Calculated properties

orthorhombic niobium cobalt phosphide (NbCoP) in #62 by DFT (r2SCAN) => E_f -0.9 eV atom⁻¹
Na3AuO3 in P42/mnm by DFT (r2SCAN) => E_f -1.2 eV atom⁻¹
triclinic chromium tantalum molybdenum oxide (CrTa16Mo7O48) in #2 by r²SCAN+U => E_f -2.7 eV atom⁻¹
monoclinic Pt4Si3As in #4 by DFT (PBEsol) => E_f -0.6 eV atom⁻¹
hexagonal scandium zirconium nitride (Sc5ZrN4) in #194 by r²SCAN+rVV10 => E_f -1.8 eV atom⁻¹
orthorhombic PtSiS in #29 by DFT (PBEsol) => E_f -0.8 eV atom⁻¹
Ga3AlO6 in P2/c by hybrid DFT (HSE06) => E_f -2.3 eV atom⁻¹
L12 FeNi3 in Pm-3m by DFT (r2SCAN) => E_f -0.1 eV atom⁻¹
trigonal Ti2Nb4Cd4Al2C3 in #164 by r²SCAN+rVV10 => E_f -0.5 eV atom⁻¹
orthorhombic manganese iron silicide (Mn5Fe5Si6) in #38 by DFT (r2SCAN) => E_f -0.3 eV atom⁻¹
monoclinic samarium oxide (Sm2O3) in #12 by DFT (r2SCAN) => E_f -3.7 eV atom⁻¹ [observed: formation enthalpy -1815.4 kJ/mol (B-type monoclinic)]
trigonal Sb4B3N3 in #150 by DFT (r2SCAN) => E_f -0.8 eV atom⁻¹